DFT results

Q: What does HSE06 hybrid DFT give for H_i near the SiO2/Si(001) interface in model 2 (7.0 Å into the Si from interface 2, bonded to 2 Si at charge +1, bonded to 1 Si at charge -1) (remark: one site in one model; a metastable level; this method missed its lab check)?
A: The vertical charge transition level above the Si VBM (charge +1 → 0) is 0.92 eV, the lattice relaxation energy following the vertical +1 → 0 transition is 0.07 eV, the vertical charge transition level above the Si VBM (charge 0 → +1) is 0.77 eV, the lattice relaxation energy following the vertical 0 → +1 transition is 0.08 eV and the configuration coordinate displacement ΔQ for the +1/0 transition is 1.0 amu^½ Å.